Calculated properties

1. the reaction MoO2I2* → MoOI2* + O* on Mo(111): rev-vdW-DF2 (remark: it probably has a faster way to split) breaking Mo-O bond distance at the TS 2.89 Å, abs(ν_imag) at the TS, rigid slab 97 cm⁻¹, net Bader charge of the adsorbate at the transition state -2.14 e, zero-point energy contribution to the forward activation barrier -0.02 eV
2. tetragonal polymorph of Hf0.5Zr0.5O2 (P42/nmc), in-plane lattice fixed to the polar phase's (111) plane at -3% biaxial strain, most stable orientation of this phase, one Hf16Zr16O64 special quasirandom structure: DFT-PBEsol (remark: not checked against measurements; the tetragonal cell is distorted, and is tetragonal only on average) shortest pseudocubic lattice parameter 5.127 Å, middle pseudocubic lattice parameter 5.145 Å, longest pseudocubic lattice parameter 5.376 Å
3. HF attack on a Si(OH)3-OSi(OSiH3)3 cluster representing SiO2 with Si–O bond rupture in aqueous medium, 3 extra explicit H2O, [etchant] = 1 M, associative pathway: LC-ωPBE-D3(BJ)/SMD//B3LYP-D4 (remark: this method missed its lab check; in ωB97M-V/SMD it lies below a neighboring minimum, so is no barrier from that side) G_rel of the 2nd TS (H transfer, 25 °C, reference: reactants at infinite separation) 24.5 kJ mol⁻¹
4. Ir(111), with a quarter layer of O in fcc hollows (2×2), C atom (bonded to 3 H and N; C-N 1.35 Å; one of 2 alike) of intact adsorbed ZrCp(NMe2)3, coverage 0.98 per nm²: PBEsol ΔSCF on r2SCAN+rVV10 geometries (remark: not checked against measurements) shift in carbon 1s binding energy from that of carbon bonded to 3 H and N in gaseous cyclopentadienyl tris(dimethylamino)zirconium, after addition of the adsorbate-free surface's work function -0.50 eV
5. gas-phase dissociative electron attachment e⁻ + GaH3(NCMe) → GaH2(NCMe) + H⁻, NCMe: acetonitrile: CCSD(T)//ωB97X-D3(BJ) (remark: not checked against measurements) thermochemical threshold Eth(0 K) 2.81 eV
6. wurtzite AlN with Sr on 8.33% of the cation sites and Zr on 8.33% of the cation sites, stress-free, one quasi-random Al40Sr4Zr4N48 cell, single domain: DFT-PBEsol (remark: not checked against measurements) piezoelectric stress coefficient e33 1.59 C m⁻², piezoelectric stress coefficient e31 -0.62 C m⁻², piezoelectric stress coefficient e15 -0.41 C m⁻², clamped-film piezoelectric coefficient e31,f -1.27 C m⁻²
7. gaseous Mo(CO)2(N2), name: dicarbonyl(dinitrogen)molybdenum: CCSD(T)//ωB97X-D3(BJ) ionization energy without geometry relaxation 7.79 eV
8. Ga DB backed by three N atoms near the GaN(1-100)/SiO2 interface, 0.7 Å into the GaN from interface 2, total charge 0, reaction: Ga• + H2 → Ga-H + H: hybrid DFT (HSE06) (remark: one path at one site in one model; not checked against measurements) EFS − EIS 1.20 eV
9. the reaction CHNH2* → CHNH* + H* on Si-terminated tetragonal WSi2(112): harmonic transition-state theory on RPBE//rev-vdW-DF2 (remark: the surface itself rearranges) log10 of the forward rate constant in s⁻¹ at 200 °C 7.1, log10 of the forward rate constant in s⁻¹ at 300 °C 8.3, log10 of the forward rate constant in s⁻¹ at 400 °C 9.1
10. rhombohedral ZnInGaO4 in R3m, rhombohedral, Mg-for-In substitution (Mg_In), ordered model, q = +1, n_def = 1×10²⁰ cm⁻³, without phonon-carrier scattering: HSE06 (partly with r2SCAN force constants) + T-matrix and Boltzmann transport (remark: the same calculation in r2SCAN missed its lab check on dopants that give free carriers; the defect's scattering is probably a little low; the real, disordered material conducts heat much less well) κL (⊥ c, 300 K) 20.8 W/(m K), lattice contribution to the thermal conductivity in the c direction at 300 K 16.0 W/(m K)
11. clean Si(001)-(2×1) surface, band of the Si-N stretch of NH2 bonded to Si (mixed with the motion of the slab's own bonds; one mode per cell) at the reacting site after the step NH3(g) → NH2* + H* (at the two atoms of one dimer (bare Si and bare Si)), slab model with a cell area of 2.4 nm²: DFT-PBEsol (remark: the product may have lower forms) ⟨d⟩ of the stretching bonds 1.728 Å
12. germanium (100)-(2×1) surface with one OH group and one hydrogen atom per dimer and the groups lined up on one side of the row, band of the Hf-N stretch of N bonded to two C and Hf (mixed with the skeletal bend at CH2 bonded to C and N; the 3rd highest in wavenumber of 3 such; one mode per cell) at the reacting site after the step O-H* + Hf(NEtMe)4 → O-Hf(NEtMe)3* + HNEtMe, slab model with a cell area of 1.3 nm²: DFT-PBEsol (remark: not checked against measurements; the product may have lower forms) infrared intensity per cell for polarization perpendicular to the surface 0.1 km/mol
13. dissociation of adsorbed Al(CH3CH(CH3)O)I into adsorbed Al(CH3CH(CH3)O) and adsorbed I on the Al-terminated Al3Ti(110) surface: rev-vdW-DF2 (remark: this method missed its lab check; the top lies below the separated reactants or products) barrier height from the adsorbed reactant to the transition state 0.69 eV
14. the aqueous cleavage of the Si-O bond of Si(OSiH3)2F-OSiH3 (a cluster model of SiO2) by NH3, 3 further explicit waters, etchant at 1 mol/L, associative path: ωB97M-V/SMD//B3LYP-D4 (remark: this method missed its lab check) free energy of the pre-reaction complex with respect to the isolated reactants at 25 °C 32.3 kJ mol⁻¹, free energy of the Si–N bond-forming transition state TS1 relative to the isolated reactants at 25 °C 56.5 kJ mol⁻¹, free energy of intermediate 1 (adduct) at 25 °C with respect to the separated reactants 25.8 kJ mol⁻¹, ΔG‡(TS2) with respect to the separated reactants for Si–O bond formation at 25 °C 57.6 kJ mol⁻¹, relative Gibbs energy of the adduct INT2 (25 °C, separated reactants as zero) 43.5 kJ mol⁻¹, Gibbs energy ΔG of transition state 3 (involving 3 hydrogen transfers) at 25 °C referenced to the reactants at infinite separation 78.5 kJ mol⁻¹
15. H-covered Si(001)-2×1, reaction H* + H* → H2(g) (recombinative desorption) at facing atoms of two dimer rows (Si-H and Ge-H), 2.36 nm² cell: transition-state theory on rev-vdW-DF2//r2SCAN+rVV10 (remark: r2SCAN+rVV10 missed its lab check on barriers; the path was followed in a higher electronic state) log10 k (k in s⁻¹) at 400 °C -1.2, log10 k (k in s⁻¹) at 600 °C 2.1, log10 k (k in s⁻¹) at 800 °C 4.2, log10 k (k in s⁻¹) at 1000 °C 5.6
16. reaction ring-C6* → chain-C6* on Al-terminated γ-TiAl(110), chain-C6: a chain of bare carbon atoms, ring-C6: a ring of bare carbon atoms: RPBE//rev-vdW-DF2 (remark: the surface itself rearranges) barrier height from the adsorbed reactant to the transition state 0.48 eV
17. zinc-blende GaP in F-43m, Fe on Ga's site, in the growth that favours it most, with chemical potentials relative to the elements of -0.09 eV for Fe and -0.25 eV for Ga: r2SCAN with HSE06 band edges (remark: not checked against measurements) defect formation energy of the 0 charge state for EF at the valence band edge 1.45 eV, defect formation energy of the -1 charge state for EF at the valence band edge 2.39 eV, defect formation energy of the -2 charge state for EF at the valence band edge 4.26 eV, defect formation enthalpy with the Fermi energy at midgap 1.26 eV
18. gas-phase dissociative ionization e⁻ + SnH2(OMe) → SnH2 + OCH3⁺ (rearranged) + 2 e⁻: PBE0-D3(BJ)//ωB97X-D3(BJ) (remark: not checked against measurements) thermochemical threshold Eth(0 K) 9.46 eV
19. In-Ga-O in the amorphous phase (In:Ga at. ratio 1:5), O atom (bonded to 1 In and 2 Ga; 3.48 Å from the defect) at an O vacancy holding one H (charge -1; as H on metal; the missing O was bonded to 3 Ga; nearest metals Ga at 1.9 Å, Ga at 2.0 Å, Ga at 2.6 Å, Ga at 3.2 Å and Ga at 3.4 Å): DFT (r2SCAN) (remark: not checked against measurements; a learned potential made the glass; metals trap two of the electrons, and in HSE06 such forms are almost never as stable as charge +1; without the cell's charged background, about 0.2 eV higher per unit of positive charge; with the core hole its sign may differ) O 1s XPS binding energy shift (initial-state approximation) referenced to the mean of all O sites in the defect-free film 0.03 eV, initial-state contribution to the O 1s binding energy shift, referenced to the same atom with no defect present -0.55 eV
20. Ga-Zn-O in the amorphous phase (Ga:Zn at. ratio 5:1), O vacancy (charge +1; the missing O was bonded to 3 Ga; nearest metals Ga at 1.8 Å, Ga at 2.1 Å, Ga at 2.6 Å, Ga at 3.1 Å and Ga at 3.1 Å): DFT (r2SCAN) (remark: not checked against measurements; a learned potential made the glass; this form is never the stable one in HSE06) rms EPR linewidth ΔB_rms (whole pattern, In, Ga and H hyperfine structure) 170.4 mT, rms width of the whole ESR spectrum from In, Ga and H hyperfine coupling with the dominant nucleus omitted 4.2 mT, normalized participation ratio of the spin density (~170-atom cell) 0.019
21. V_O in a-In-Ga-Zn-O (In:Ga:Zn = 5:1:6), Fermi level at the conduction band edge, relative to ½O2: DFT (r2SCAN) (remark: a learned potential made the glass; not checked against measurements) sample-to-sample standard deviation of the lowest-energy-site formation energy, charge state +2 0.32 eV, sample-to-sample standard deviation of the lowest-energy-site formation energy, charge state 0 0.18 eV
22. β-ZrF4(-111) slab, top Zr atom (originally bonded to 6 F) carrying 4 CH3 (the surface has 4 F fewer), in-plane supercell area: 1.80 nm2: r2SCAN+rVV10 Zr Bader charge 2.26 e, Σq_Bader over the ligands -2.21 e, distance the Zr atom is displaced outwards 2.12 Å, length of the shortest bond between Zr and a surface atom 2.56 Å, number of bonds still linking the Zr atom to the surface 1
23. O vacancy in the interfacial region of orthorhombic Hf0.5Zr0.5O2(100) on amorphous SiO2, 0.7 Å into the orthorhombic Hf0.5Zr0.5O2 from interface 1, total charge 0, reaction: the O vacancy + H2 → 2 H on its cations: hybrid DFT (HSE06) (remark: one path at one site in one model; the H2 is bound to the site; a doubtful saddle; no saddle lies above both ends; more than one step, with one saddle converged; not checked against measurements) barrier height for the reverse reaction 2.05 eV
24. encounter complex of Ni(CO)3 and HI en route to the oxidative-addition product NiHI(CO)3 in the gas phase, in the singlet electronic state: ωB97M-V//ωB97X-D3(BJ) (ωB97X-V for some structures) (remark: not checked against measurements) 298 K enthalpy referenced to the isolated reactants -24.9 kJ mol⁻¹